Calculated properties

| Formula | Space group | Case | Theory | Remark | Result |
|---|---|---|---|---|---|
| Bi₄PO₄Cl | C2/m | biaxial ε_∥ = -2%, (001) plane | MACE-MPA-0 (machine-learned potential) | - | strain energy per atom 5.338 meV atom⁻¹; mean in-plane stress σ_∥ (positive = tensile) -2.175 GPa |
| ordered Hf₀.₅Ti₀.₅O₂ | I-4m2 | +2.25% [110]/[001] shear strain | PBE | doubtful: the cells may differ in a second way, such as a distortion that only some of them made, so their differences needn't come from the stated change | strain energy per atom -0.582 meV atom⁻¹; τ 1.111 GPa |
| Pb₄SnSe₅ | I4/mmm | (001) in-plane biaxial strain of +3%, no out-of-plane cell relaxation | GFN1-xTB (tight binding) | - | strain energy per atom 38.35 meV atom⁻¹; mean in-plane stress σ_∥ (positive = tensile) 7.537 GPa |
| YbSi | Cmcm | biaxial ε_∥ = +1%, (100) plane | PET-OMat-S (machine-learned potential) | - | strain energy per atom 2.325 meV atom⁻¹; mean in-plane stress σ_∥ (positive = tensile) 1.765 GPa |
| zinc-blende GaSb | F-43m | +3% uniaxial strain along [111] | LDA | - | strain energy per atom 7.219 meV atom⁻¹; σ_uniaxial (tensile > 0) 2.889 GPa |
| SnPtS₂Se₂ | - | ultrathin sheet, in-plane strain: +1.2%, biaxial | rVV10 | doubtful: it includes the strain energy of another functional's geometry | strain energy per atom -0.954 meV atom⁻¹ |
| Mg3ZnO4 | C2/m | -1.2% biaxial strain in the (001) plane | PET-OMAD-S+D3(BJ) (machine-learned potential) | - | strain energy per atom 3.101 meV atom⁻¹; mean in-plane stress σ_∥ (positive = tensile) -4.535 GPa |
| wurtzite Si₀.₅Ge₀.₅ | - | uniaxially strained by -1% along [1-100] | PBE | - | strain energy per atom 1.009 meV atom⁻¹; σ_uniaxial (tensile > 0) -1.478 GPa |
| CdZnSSe | P3m1 | -0.8% uniaxial strain along [0001] | Stillinger-Weber (force field) | - | strain energy per atom 0.488 meV atom⁻¹; σ_uniaxial (tensile > 0) -0.819 GPa |
| AuTe₂Cl | Cmcm | +1% axial strain along [100] at fixed cross-section | PBE | - | strain energy per atom 0.822 meV atom⁻¹; σ_uniaxial (tensile > 0) 0.961 GPa |
| KLiTe | P4/nmm | -1.5% biaxial strain in the (001) plane | LDA | - | strain energy per atom 1.981 meV atom⁻¹; mean in-plane stress σ_∥ (positive = tensile) -0.665 GPa |
| ordered W₀.₅Mo₀.₅Se₂ | P-6m2 | biaxial ε_∥ = +3.6%, (0001) plane | LDA | - | strain energy per atom 34.35 meV atom⁻¹; mean in-plane stress σ_∥ (positive = tensile) 7.665 GPa |
| rocksalt lead telluride | Fm-3m | biaxial ε_∥ = +1%, (001) plane | WC | - | strain energy per atom 2.632 meV atom⁻¹; mean in-plane stress σ_∥ (positive = tensile) 1.237 GPa |
| Sr₂ZrSnO₆ | I4/m | biaxial ε_∥ = +0.75%, (001) plane | PBEsol | - | strain energy per atom 1.159 meV atom⁻¹; mean in-plane stress σ_∥ (positive = tensile) 2.087 GPa |
| BaPbNb₂O₆ | P4mm | biaxial ε_∥ = -1%, (001) plane | CHGNet 0.3.0 (machine-learned potential) | - | strain energy per atom 1.338 meV atom⁻¹; mean in-plane stress σ_∥ (positive = tensile) -1.512 GPa |
| In₂NAs | Pmn2₁ | biaxial ε_∥ = +1.2%, (001) plane | PW91 | doubtful | strain energy per atom 2.324 meV atom⁻¹ |